First-principles data

At the PET-MAD (a learned potential) level, the a-SiO2 model A O diffusion path O→Si⁴⁺→O (site 124, θ(Si-O-Si) = 156° and 129°) shows an E_final − E_initial for the jump of -0.365 eV and a migration energy barrier of 1.29 eV.